DFT results

Compound & Case & Functional & Remark & Wave number (harmonic) [cm-1] \\
\hline
SiO2(101) (α-cristobalite, 4.9 single silanols/nm²) & band of the O-H stretch of hydrogen-bonded OH bonded to Si (one mode per cell) at the reacting site after the step O-HfCl2(OH)* + H2O → O-HfCl(OH)2* + HCl (earlier: HfCl4 binds at O-H and loses Cl as HCl, then H2O replaces the grafted group's Cl with OH, releasing HCl), 1.6 nm² cell & rev-vdW-DF2 & such values missed their lab check in r2SCAN+rVV10; the product may have lower forms & 3234 \\